1. orthorhombic Pd3Se [Cmcm]: r2SCAN computed energy band gap 0.0 eV
2. orthorhombic CuAu5Se3 [Pnma]: r2SCAN+rVV10 computed energy band gap 0.1 eV